Calculated properties

1. YIrSi(010) [Pnma, no. 62], thickness t = 6.3 Å: r2SCAN work function 4.01 eV
2. β-GaS [P63/mmc], Al substituting for S, 1 in 16: LDA (remark: doubtful: it includes the strain energy of another functional's geometry) substitution energy 3.75 eV
3. cubic indium nitride: PBEsol+U calculated occupied-unoccupied gap 0.000 eV
4. MgZr5Zn4(101) [P4/mmm, no. 123], thickness t = 9.7 Å: HSE06 (remark: doubtful: it includes the strain energy of another functional's geometry) γ_surf 1.79 J m⁻²
5. ScInN2 [Pmc21, no. 26]: PBEsol length of lattice vector a 3.540 angstrom, unit cell dimension b 6.101 angstrom, length of lattice vector c 5.475 angstrom, D_calc 5.275 g/cc, average nearest-neighbor distance ⟨d_NN⟩ 2.107 angstrom, mean In–neighbor distance (4 nearest neighbors) 2.164 angstrom
6. Ti2NbCN2 [I4mm], neutral Ti vacancy (next to 1 C and 5 N), 54-atom cell: optPBE-vdW electronic density of states near the Fermi level (within about 0.4 eV) 0.342 states/eV per atom
7. MnPt3(0001) [P63/mmc, no. 194], thickness t = 4.5 Å: HSEsol (remark: doubtful: it includes the strain energy of another functional's geometry) γ_surf 1.73 J m⁻²
8. α-sodium thioantimonate(100), thickness t = 10.6 Å: HSE06 ionization energy 6.90 eV
9. rutile-type silica, neutral O_i defect, O-rich environment, 24 atoms per supercell: r2SCAN ΔE_f 5.88 eV
10. CoCuSn4 [P4/mmm, no. 123], Fe_Cu defect, 1-in-4 replacement: r2SCAN length of lattice vector a 4.409 angstrom, length of lattice vector c 6.225 angstrom, average distance from the dopant site to its 8 nearest neighbors 2.661 angstrom, atomic volume change ΔΩ/Ω_0 -1.895 %
11. HfPtS2Se2 [P3m1, no. 156]: r2SCAN calculated widest DOS gap near the Fermi level E_F 0.652 eV, calculated occupied-unoccupied gap 0.652 eV
12. V3CoNi2Si3 [P3m1, no. 156]: LDA (remark: doubtful: it includes the strain energy of another functional's geometry) formation enthalpy -0.09 eV atom⁻¹
13. AgCu2BiF8 [I422, no. 97], neutral V_F defect, supercell size: 24 atoms, reference: pure elements: HSE06 (remark: doubtful: it includes the strain energy of another functional's geometry) ΔE_f 3.75 eV
14. Ti7Mn2(001) [C2/m, no. 12], thickness t = 17.9 Å: HSE06 work function 3.65 eV
15. Sr2CdO3 [P-3m1, no. 164]: PBEsol V/N 15.3 A^3/atom
16. L12 FePd3 [Pm-3m, no. 221], Au_Fe defect, 1-in-8 replacement: PBEsol+DMFT maximum dynamically screened moment of a d shell in the paramagnetic state 2.992 Bohr magnetons, largest instantaneous d-shell moment m_inst 3.100 Bohr magnetons
17. Mo3Ru [Pm-3n, no. 223], neutral Mo_Ru defect, periodic cell with 32 atoms: SCAN electronic density of states near the Fermi level (within about 0.4 eV) 0.949 states/eV per atom
18. Au4AgZn2Al [R-3m, no. 166], neutral Au_Ag defect, periodic cell with 32 atoms: r2SCAN average outward displacement of the defect's nearest neighbors 0.009 angstrom, max. displacement of host atoms 0.040 angstrom
19. K2MgSnTe4(100) [I-42m, no. 121], thickness t = 8.6 Å: PBEsol electron affinity (EA) 4.08 eV
20. β-Y2Si2O7 [C2/m], Cr substituting for Si, 16.7% Cr: r2SCAN+rVV10 total magnetic moment per cell 2 Bohr magnetons, max. atomic spin moment m_s 1.468 Bohr magnetons
21. Ag2AlBO4 [I-4, no. 82]: DD-RSH-CAM calculated widest DOS gap near the Fermi level E_F 3.944 eV, calculated occupied-unoccupied gap 3.944 eV
22. CaAl2Te4 [P4/nbm], (100) surface, 4.0 Å film: HSE03 calculated band gap 2.62 eV
23. HfWSi2C4 [P3m1, no. 156], Al_Si defect (site 1 of 2), 1-in-8 replacement: r2SCAN electronic density of states near the Fermi level (within about 0.4 eV) 0.314 states/eV per atom
24. Co8Si(110) [I4/mmm, no. 139], thickness t = 10.4 Å: SevenNet-0 (machine-learned potential) γ_surf 2.22 J m⁻²